β-Ga2O3 (C2/m), Li on Ga's site next to a vacancy of O, charge 0, on the O site with 3 Ga at 1.84 to 1.94 Å and the Ga site with 4 O at 1.84 to 1.87 Å, atom: Li with 3 O at 1.79 to 1.82 Å, part of the defect
functional: HSE06 ΔSCF on r²SCAN geometries
remark: such values missed their lab check, which had only other elements
ΔEB(Li 1s) relative to Li_Ga (q = -2): 0.39 eV